Calculated properties

We ran r²SCAN+rVV10 on the band of the antisymmetric deformation of CH3 bonded to N (8 modes per cell) at the reacting site before the step N-Hf(NH2)(NMe2)2* + NH3 → N-Hf(NH2)2(NMe2)* + HNMe2 (earlier: Hf(NMe2)4 binds at N-H and loses NMe2 as HNMe2, then NH3 replaces the grafted group's NMe2 with NH2, releasing HNMe2) on β-Si3N4(0001) with 6.0 NH2/nm² and 6.0 NH/nm² (lateral cell size 1.5 nm²) (remark: such values missed their lab check in r2SCAN+rVV10) and found that its lowest harmonic frequency in the band is 1451 1/cm, its harmonic wave number of the uppermost mode in the band is 1499 1/cm, its harmonic wavenumber ν̃ probed by a surface-normal electric field is 1480 1/cm and its harmonic vibrational wavenumber for polarisation in the surface plane is 1471 1/cm.
We ran optB88-vdW//rev-vdW-DF2 on the reaction Al(CH3CH(CH2)CH3)(Me-amd)* → Al(CH3CH(CH2)CH3)* + Me-amd* on Al-terminated NiAl(100) (Me-amd: N,N'-dimethylacetamidinate) (remark: the same calculation in rev-vdW-DF2 missed its lab check; DFT didn't follow the whole path) and found that its forward barrier E_a,fwd, referenced to the adsorbed reactant is 0.78 eV.
We ran r²SCAN+rVV10 with HSE06 band edges + a hydrogenic model with r²SCAN's band mass on a bismuth substitutional on selenium in rock-salt PbSe (remark: spin-orbit coupling matters here, and is left out; this method missed its lab check) and found that its (0/1−) defect level above the top of the valence band is 0.00 eV and its (0/1−) defect level below the bottom of the conduction band is 0.72 eV.
We ran DFT-r2SCAN on an O vacancy with added H near the interface of monoclinic HfO2(001) on amorphous SiO2 (5.9 Å into the monoclinic HfO2 from interface 1) (remark: one site in one model; a metastable level in HSE06; the same calculation in HSE06 missed its lab check) and found that its (+1/0) charge transition level above the VBM of monoclinic HfO2 is 4.41 eV.
When the surface reaction cyclo[CH(SiCl2)CHCHCHCH]* → (C5H5)* + SiCl2* over the Si/Ti-terminated (0001) plane of Ti5Si3 is calculated with rev-vdW-DF2 (remark: the saddle has no imaginary mode on a rigid slab; the program warned about an electronic state; the barrier may be too low, as DFT didn't follow the whole path), the Si-C bond length in the transition state (breaking bond) is 2.42 angstrom, the net QTAIM charge on the adsorbate in the transition state is -1.51 e and the E_ZPE(TS) − E_ZPE(IS) is 0.01 eV.
We ran DFT-PBEsol on the band of the bend of SiH bonded to three Si (4 modes per cell) at the reacting site after the step Si-H* + Hf(NEt2)4 → Si-Hf(NEt2)3* + HNEt2 on Si(100)-(2×1) with the dangling bond of each dimer atom saturated by H (lateral cell size 1.2 nm²) (remark: not checked against measurements; the product may have lower forms; rough, from few k-points) and found that its I_IR per cell (in-plane, x + y) is 1100 km/mol.
We ran DFT-r2SCAN on a magnesium substitutional on zirconium neighboring a titanium substitutional on zirconium in monoclinic ZrO2 (space group P2_1/c) (charge 0, atom: Mg with 7 O at 2.02 to 2.38 Å, part of the defect) and found that its net Bader charge on Mg in the ground state is 1.71 e.
We ran r²SCAN on HSE06 geometries on a vanadium substitutional on hafnium in monoclinic HfO2 (charge -1, spin 1, about C1 symmetry, nucleus: Hf with 7 O at 2.07 to 2.26 Å, 3.39 Å from the atom with the most spin, mean of 2 alike) and found that its ∫(ρ↑ − ρ↓) dV over the atom's Voronoi cell is 0.002 electrons.
When an interstitial H atom near the interface of a SiO2 layer on Si(001) (1.2 Å into the Si from interface 1, bonded to 2 Si at charge +1, bonded to 1 Si at charge -1) is calculated with DFT-HSE06 (remark: one site in one model), the net spin magnetic moment in charge state -1 is 0.00 μ_B, the shortest bond distance from the H atom, to a neighbouring Si, charge state -1 is 1.605 angstrom and the IAO charge on the hydrogen atom (q = -1) is -0.27 e.
When a lead substitutional on gallium in wurtzite GaN (charge 0, spin 1/2, about C3v symmetry, nucleus: Ga with 4 N at 1.93 to 1.95 Å, 6.78 Å from the atom with the most spin, mean of 6 alike) is calculated with DFT-HSE06 (remark: the isotropic part lacks core polarization), the gallium-69 hyperfine parameter along the principal axis of weakest coupling is 6.92 MHz, the intermediate-magnitude principal value of the ⁶⁹Ga hyperfine tensor is 6.96 MHz and the gallium-69 hyperfine parameter along the principal axis of strongest coupling is 8.05 MHz.
We ran rev-vdW-DF2 on a bilayer of boron phosphide on MoSSe (Se-Mo-S from the bottom) in AbA Bc stacking (anion positions in capital letters, lowest plane first, strained to remove the lattice mismatch) (remark: not checked against measurements) and found that its electrostatic potential difference (vacuum above minus vacuum below) is -506.7 mV, its interlayer shear mode frequency in the rigid-layer approximation is 28.7 1/cm and its rigid-layer breathing mode frequency is 59.1 1/cm.
When the gas-phase protolysis Ti(CH3)(NH2)Cp2 + NH3 → Ti(NH2)2Cp2 + CH4 is calculated with r²SCAN-D4//ωB97X-D3(BJ) (remark: the same calculation in ωB97M-V missed its lab check on transition metals' reaction enthalpies), the Δ_rH(298 K) is -64.9 kJ/mol.
We ran ωB97X-D3(BJ) on the gas-phase ligand exchange SiF4 + Al(N(CH3)2)3 → SiF3N(CH3)2 + Al(N(CH3)2)2F and found that its molar reaction entropy Δ_rS at T = 298 K and p = 1 bar is 38.4 J/(mol K) and its reaction zero-point energy change ΔE_ZPE is 0.9 kJ/mol.
We ran r²SCAN+rVV10 with PBEsol's Born charges and ε∞ on the perovskite compound KTaO3 ((110) film at +2% biaxial strain, space group Cmm2, pseudocubic axes a ≤ b, single domain at 0 K and fixed strain) (remark: this method missed its lab check; the cell is polar, so this may be a frozen ferroelectric's response; the soft mode is very sensitive to the pseudopotentials) and found that its minimum eigenvalue of the total (electronic + ionic) dielectric tensor is 36.2, its principal static dielectric constant ε_2 (ε_1 ≤ ε_2 ≤ ε_3) is 161 and its static relative permittivity ε_r (maximum principal value) is 262.
We ran transition-state theory on r²SCAN+rVV10 on one Cl2 molecule in glassy GeS2 (remark: not checked against measurements; a learned potential made the glass; may hold only below about 10^3 Pa; for the intact gas, which may also react with the glass; uncertain by an order of magnitude or more; a real film may be far more permeable; in some cells the gas reacts beyond the saddle, or the barrier is only a lower bound for its path, or one of the path's saddles is unconfirmed, so the barrier may be too low) and found that its log10 permeability in mol/(m s Pa) at 25 °C (dilute-gas limit, median of 5 cells) is -26.6.
We ran RPBE on the Mo adatom on Mo/Si-terminated C11b MoSi2(103) (ideal cut) (remark: the same calculation in r2SCAN missed its lab check on pure metals' adatoms; its lowest form is Mo on Si's site plus Si adatom; this ideal face wouldn't be stable in equilibrium; may not be converged with the cell's size) and found that its E_a of diffusion ∥ [010], formation energy included, stoichiometric crystal at 300 °C is 2.47 eV.
When the aqueous cleavage of the Si-O bond of Si(OH)3-OB(OH)3⁻ (a cluster model of borosilicate glass) by HO2⁻ (keeping its O-O bond) (plus 3 explicit H2O, etchant conc. 1 M, proceeding associatively on a path other than the lowest found) is calculated with LC-ωPBE-D3(BJ)/SMD//B3LYP-D4 (remark: this method missed its lab check; continuum solvation is poor at so high a charge), the activation free energy at 25 °C (largest rise from the reactants or any earlier minimum) is 71.0 kJ/mol.
When a near-interface interstitial H atom in the Al2O3-on-In0.5Ga0.5As(110) stack (0.1 Å into the In0.5Ga0.5As from interface 2, the lower (110) face of In0.5Ga0.5As against Al2O3, bonded to 1 As at charge +1, bonded to 1 Ga at charge -1) is calculated with TASK (remark: one site in one model; shallow levels aren't counted; its depth differs with its charge), the equilibrium trap charge state with the Fermi level at E_v of In0.5Ga0.5As is 1 e and the most stable defect charge when the Fermi energy is at the bottom of the In0.5Ga0.5As conduction band is -1 e.
We ran DFT-HSE06 on a gold substitutional on silicon in zinc-blende SiGe (ordered alloy, ground-state structure in each charge state) (remark: the spin is unsure; not checked against measurements) and found that its minimum principal component of the elastic dipole tensor, charge state +1, Fermi level at the valence band maximum (positive for expansion) is -1.7 eV, its elastic dipole P_mid (intermediate eigenvalue, positive for outward expansion of the crystal), charge +1, E_F = VBM is -1.7 eV and its largest eigenvalue of the defect force-dipole tensor at charge +1, with the Fermi level at the valence band edge (positive when the defect expands the lattice) is 11.9 eV.
We ran RPBE//rev-vdW-DF2 on the reaction Hf(MeCp)(NH)* → Hf(MeCp)* + NH* on Hf/N-terminated HfN(100) (remark: this method puts whole depositions too far uphill) and found that its ΔE of reaction with adsorbates at infinite separation is 1.47 eV.
We ran LAK on r²SCAN geometries on an O atom (bonded to 3 In and 1 Zn; 2.62 Å from the defect) at interstitial H (charge -1; as H on metal; nearest metals Zn at 1.6 Å, In at 1.9 Å, Zn at 2.2 Å, In at 3.2 Å and In at 3.2 Å) in amorphous In-Zn oxide (In:Zn = 1:1) (remark: such values missed their lab check; a learned potential made the glass; usually not the lowest form at this charge) and found that its ¹⁷O quadrupolar coupling constant C_Q is 2.45 MHz.
When Cu on Al's site in Al4Sb3As (space group P-43m) (an ordered alloy) is calculated with DFT-HSE06 (remark: this method missed its lab check on levels), the emission FWHM at 300 K for electron capture in charge state -1 is 0.22 eV.
When the first transition state in the aqueous cleavage of the Si-H bond of Si(SiH3)3-H (a cluster model of silicon) by HF2⁻ (4 further explicit waters, etchant at 1 mol/L, associative path; at this point: Si-F forms and 2 H transfers) is calculated with ωB97M-V/SMD//B3LYP-D4, the WBI(Si–H_leaving) is 0.92, the intrinsic atomic orbital partial charge on the central silicon atom is 0.26 e, the IAO charge on the leaving H is -0.13 e and the bond order (Wiberg) of the nascent Si–F bond is 0.19.
When w-ZnO with Li at 8.33% of the metal sites and charge-balancing vacancies at 4.17% of the O sites (fully relaxed, one Zn44Li4O46 SQS, uniform switching through the layered hexagonal (P6_3/mmc) structure) is calculated with HSE06 on r²SCAN+rVV10 geometries, the computed band gap (at the transition state) is 2.43 eV.